zinc-blende AlAs [F-43m], interstitial F, with the pure elements as reservoirs / r²SCAN with HSE06 band edges (remark: a lower state may be missing; not checked against measurements) / energy of defect formation with the Fermi level at the gap centre -2.88 eV / most stable charge state with the Fermi level at midgap -1 e
wurtzite BeO, Be-site Zn, using elemental reference phases for the atomic chemical potentials / r²SCAN with HSE06 band edges (remark: not converged with the cell's size; not checked against measurements) / energy of defect formation with the Fermi level at the gap centre 3.77 eV / most stable charge state with the Fermi level at midgap 0.00 e
anatase TiO<sub>2</sub>, Ti-site Sc, using elemental reference phases for the atomic chemical potentials / r²SCAN with HSE06 band edges (remark: not checked against measurements) / energy of defect formation with the Fermi level at the gap centre 0.65 eV / most stable charge state with the Fermi level at midgap -1 e
ordered In<sub>0.125</sub>Al<sub>0.875</sub>N [Cm], N-site As, chemically ordered alloy, 2a site, 4 Al neighbors, mean bond length 1.94 Å, elemental reservoirs / r²SCAN with HSE06 band edges (remark: not checked against measurements) / energy of defect formation with the Fermi level at the gap centre 4.04 eV / most stable charge state with the Fermi level at midgap 0.00 e
zinc-blende GaAs [F-43m], Ga-site Ir, best-case growth conditions for incorporation, μ_Ir = -0.69 eV and μ_Ga = -0.42 eV with the elemental standard states as zero / r²SCAN with HSE06 band edges (remark: not checked against measurements) / energy of defect formation with the Fermi level at the gap centre 2.61 eV
3C-SiC [F-43m], C-site Er, using elemental reference phases for the atomic chemical potentials / r²SCAN with HSE06 band edges (remark: not converged with the cell's size; the guest's 4f shell is frozen; not checked against measurements) / energy of defect formation with the Fermi level at the gap centre 8.79 eV / most stable charge state with the Fermi level at midgap 2 e
corundum-type Ga<sub>2</sub>O<sub>3</sub>, O-site P, using elemental reference phases for the atomic chemical potentials / HSE (remark: not checked against measurements) / energy of defect formation with the Fermi level at the gap centre 4.63 eV / most stable charge state with the Fermi level at midgap 5 e / defect formation energy at the valence band maximum (q = +5) -6.96 eV / defect formation energy at the valence band maximum (q = +4) -4.53 eV / defect formation energy at the valence band maximum (q = +3) -1.97 eV / defect formation energy at the valence band maximum (q = +1) 3.88 eV
Pb2ZrTiO6 [R3m], interstitial Ru, with the pure elements as reservoirs / r²SCAN with HSE06 band edges (remark: a lower state may be missing; not checked against measurements) / energy of defect formation with the Fermi level at the gap centre 2.28 eV / most stable charge state with the Fermi level at midgap 2 e
CuAu-ordered GaAlAs2 [P-4m2], Er on Al's site, an ordered alloy, with the pure elements as reservoirs / r²SCAN with HSE06 band edges (remark: the guest's 4f shell is frozen; not checked against measurements) / energy of defect formation with the Fermi level at the gap centre -0.15 eV / most stable charge state with the Fermi level at midgap 0.00 e
ordered Hf<sub>0.5</sub>Zr<sub>0.5</sub>O<sub>2</sub> [Cmmm], Mg interstitial defect, using elemental reference phases for the atomic chemical potentials / rev-vdW-DF2 with HSE06 band edges (remark: a lower state may be missing; not checked against measurements) / energy of defect formation with the Fermi level at the gap centre -1.75 eV / most stable charge state with the Fermi level at midgap 2 e
B-Nb<sub>2</sub>O<sub>5</sub>, P interstitial defect, using elemental reference phases for the atomic chemical potentials / rev-vdW-DF2 with HSE06 band edges (remark: a lower state may be missing; an unsure finite-size correction; not checked against measurements) / energy of defect formation with the Fermi level at the gap centre -3.64 eV / most stable charge state with the Fermi level at midgap 5 e
macedonite (TiPbO<sub>3</sub>), Ru interstitial defect, using elemental reference phases for the atomic chemical potentials / HSE (remark: a lower state may be missing; a hybrid suits this metal reservoir poorly; not checked against measurements) / energy of defect formation with the Fermi level at the gap centre 2.61 eV / most stable charge state with the Fermi level at midgap 1 e / defect formation energy at the valence band maximum (q = +4) -2.00 eV / defect formation energy at the valence band maximum (q = +3) -1.38 eV / defect formation energy at the valence band maximum (q = +2) -0.32 eV / defect formation energy at the valence band maximum (q = +1) 1.04 eV